crystal	system	functional	remark	Rice–Wang ΔW_sep per antisite atom, antisite on the TaN fracture surface (negative = embrittling) [eV]
W substituting for Si at the coincidence interface of tetragonal WSi2(110) with Ta-terminated WC-type TaN(0001)	one antisite atom per 0.71 nm², matched at 4:9 surface cells, rotated by 0.2°, TaN strained by 3.1% and 2.3%	RPBE	the same calculation in r2SCAN missed its lab check; an idealized interface, with no sites tried inside the TaN; the conductor would break within itself first	1.63